First-principles data

r²SCAN+rVV10, against HSE06's band edges predicts that the H interstitial in tetragonal silver tetraiodomercurate has an EC − ED of 0.92 eV, a Hi acceptor level above the VBM of 1.28 eV and a distance of the deepest charge transition level from the closer band edge of 0.92 eV. r²SCAN+rVV10, against HSE06's band edges gives substitutional As on the Se site in rhombohedral ordered RaTe0.5Se0.5 [R-3m] an EC − ED of 2.25 eV, a height of the impurity acceptor level above the valence-band edge of 1.22 eV and a distance of the deepest charge transition level from the closer band edge of 1.22 eV. r²SCAN, against HSE06's band edges gives the H interstitial in rhombohedral Ag3RhCl6 [R3] an EC − ED of 1.18 eV, a Hi acceptor level above the VBM of 1.72 eV and a distance of the deepest charge transition level from the closer band edge of 1.18 eV. r²SCAN, against HSE06's band edges gives an O vacancy in orthorhombic calcium gallate [Cmcm] an EC − ED of 0.72 eV, an acceptor charge transition level referenced to the VBM of 4.36 eV and a distance of the deepest charge transition level from the closer band edge of 0.72 eV. r²SCAN+rVV10, against HSE06's band edges gives interstitial H in YInS2 [R-3m] an EC − ED of 1.05 eV, a Hi acceptor level above the VBM of 0.46 eV and a distance of the deepest charge transition level from the closer band edge of 0.46 eV. r²SCAN+rVV10, against HSE06's band edges predicts that the H interstitial in monoclinic Zn4SiTe6 [P2_1] has an EC − ED of 1.10 eV, an acceptor charge transition level referenced to the VBM of 0.66 eV and a distance of the deepest charge transition level from the closer band edge of 0.66 eV. r²SCAN+rVV10, against HSE06's band edges gives the H interstitial in monoclinic Na2ThTe3 [C2/m] an EC − ED of 1.30 eV, a Hi acceptor level above the VBM of 0.98 eV and a distance of the deepest charge transition level from the closer band edge of 0.98 eV. r²SCAN, against HSE06's band edges gives the H interstitial in tetragonal Li3Mg2BiTe2 [I-4m2] an EC − ED of 1.59 eV, an acceptor charge transition level referenced to the VBM of 0.56 eV and a distance of the deepest charge transition level from the closer band edge of 0.56 eV. r²SCAN+rVV10, against HSE06's band edges predicts that the H interstitial in cubic ZrIrSb [F-43m] has an EC − ED of 0.85 eV, an acceptor charge transition level referenced to the VBM of 1.24 eV and a distance of the deepest charge transition level from the closer band edge of 0.85 eV. r²SCAN+rVV10, against HSE06's band edges gives the H interstitial in monoclinic Ca4Bi2Se [Cc] an EC − ED of 1.18 eV. r²SCAN+rVV10, against HSE06's band edges gives Sb on Te's site in NaScTe2 [R-3m] an EC − ED of 1.31 eV, a height of the impurity acceptor level above the valence-band edge of 0.10 eV and a distance of the deepest charge transition level from the closer band edge of 0.10 eV. r²SCAN, against HSE06's band edges predicts that Sb on Te's site in LiAlTe2 [I-42d] has an EC − ED of 2.52 eV, a height of the impurity acceptor level above the valence-band edge of 1.31 eV and a distance of the deepest charge transition level from the closer band edge of 1.31 eV. r²SCAN+rVV10, against HSE06's band edges predicts that Li on Mg's site in Mg2PoSe [I-42d] has an EC − ED of 2.33 eV, a height of the impurity acceptor level above the valence-band edge of 0.93 eV and a distance of the deepest charge transition level from the closer band edge of 0.93 eV. r²SCAN, against HSE06's band edges gives the H interstitial in tetragonal AgBe2InTe4 [I-4] an EC − ED of 0.72 eV, an acceptor charge transition level referenced to the VBM of 0.89 eV and a distance of the deepest charge transition level from the closer band edge of 0.72 eV. r²SCAN+rVV10, against HSE06's band edges gives the H interstitial in monoclinic Cs3Cu3Nb2Te8 [C2/c] an EC − ED of 0.94 eV, an acceptor charge transition level referenced to the VBM of 0.85 eV and a distance of the deepest charge transition level from the closer band edge of 0.85 eV. r²SCAN+rVV10, against HSE06's band edges gives the H interstitial in rhombohedral BeZr6Cl12 [R-3] an EC − ED of 0.77 eV, a Hi acceptor level above the VBM of 1.50 eV and a distance of the deepest charge transition level from the closer band edge of 0.77 eV. r²SCAN, against HSE06's band edges gives substitutional Be on the B site in monoclinic bismuth orthoborate [P2_1/c] an EC − ED of 4.43 eV, a height of the impurity acceptor level above the valence-band edge of 0.40 eV and a distance of the deepest charge transition level from the closer band edge of 0.40 eV. r²SCAN, against HSE06's band edges gives the H interstitial in orthorhombic SrCa2Sb2 [Pnma] an EC − ED of 1.27 eV, a Hi acceptor level above the VBM of 0.25 eV and a distance of the deepest charge transition level from the closer band edge of 0.25 eV. r²SCAN, against HSE06's band edges predicts that substitutional C on the N site in monoclinic Li5TiN3 [C2/m] has an EC − ED of 2.54 eV, a height of the impurity acceptor level above the valence-band edge of 1.41 eV and a distance of the deepest charge transition level from the closer band edge of 1.33 eV. r²SCAN, against HSE06's band edges gives interstitial H in NaYTe2 [R-3m] an EC − ED of 1.09 eV, an acceptor charge transition level referenced to the VBM of 0.81 eV and a distance of the deepest charge transition level from the closer band edge of 0.81 eV. r²SCAN, against HSE06's band edges predicts that substitutional Ge on the As site in trigonal Cs3As5O9 [P31m] has an EC − ED of 2.05 eV, an acceptor charge transition level referenced to the VBM of 2.41 eV and a distance of the deepest charge transition level from the closer band edge of 2.05 eV. r²SCAN+rVV10, against HSE06's band edges predicts that substitutional Sb on the Te site in orthorhombic K2ZnTe2 [Ibam] has an EC − ED of 2.63 eV, a height of the impurity acceptor level above the valence-band edge of 1.34 eV and a distance of the deepest charge transition level from the closer band edge of 1.34 eV. r²SCAN+rVV10, against HSE06's band edges gives the H interstitial in monoclinic CsAgCu2S2 [C2/m] an EC − ED of 1.93 eV, an acceptor charge transition level referenced to the VBM of 1.61 eV and a distance of the deepest charge transition level from the closer band edge of 1.05 eV. r²SCAN, against HSE06's band edges predicts that interstitial H in La2ZrS5 [Pnma] has an EC − ED of 0.42 eV, an acceptor charge transition level referenced to the VBM of 1.45 eV and a distance of the deepest charge transition level from the closer band edge of 0.42 eV. r²SCAN+rVV10, against HSE06's band edges gives the H interstitial in cubic Cs2CuSbCl6 [Fm-3m] an EC − ED of 1.09 eV, an acceptor charge transition level referenced to the VBM of 0.57 eV and a distance of the deepest charge transition level from the closer band edge of 0.57 eV. r²SCAN+rVV10, against HSE06's band edges predicts that the H interstitial in tetragonal lead chloride iodide [P4/nmm] has an EC − ED of 1.22 eV, a Hi acceptor level above the VBM of 2.26 eV and a distance of the deepest charge transition level from the closer band edge of 1.22 eV. r²SCAN+rVV10, against HSE06's band edges predicts that interstitial H in Cu2HfI6 [C2] has an EC − ED of 1.10 eV, a Hi acceptor level above the VBM of 1.45 eV and a distance of the deepest charge transition level from the closer band edge of 0.88 eV. r²SCAN+rVV10, against HSE06's band edges gives interstitial H in Na2Sn2S3 [C2/c] an EC − ED of 0.54 eV, a Hi acceptor level above the VBM of 0.93 eV and a distance of the deepest charge transition level from the closer band edge of 0.54 eV. r²SCAN+rVV10, against HSE06's band edges gives the H interstitial in orthorhombic CsLaZnTe3 [Cmcm] an EC − ED of 1.34 eV, an acceptor charge transition level referenced to the VBM of 0.93 eV and a distance of the deepest charge transition level from the closer band edge of 0.93 eV. r²SCAN+rVV10, against HSE06's band edges gives interstitial H in KLaTe2 [R-3m] an EC − ED of 1.22 eV, a Hi acceptor level above the VBM of 0.99 eV and a distance of the deepest charge transition level from the closer band edge of 0.99 eV. r²SCAN+rVV10, against HSE06's band edges gives the H interstitial in orthorhombic Cs2Pt3S4 [Fmmm] an EC − ED of 0.96 eV, an acceptor charge transition level referenced to the VBM of 2.16 eV and a distance of the deepest charge transition level from the closer band edge of 0.96 eV. r²SCAN, against HSE06's band edges predicts that P on S's site in LaBS3 [Pna21] has an EC − ED of 1.98 eV, a height of the impurity acceptor level above the valence-band edge of 1.49 eV and a distance of the deepest charge transition level from the closer band edge of 1.49 eV.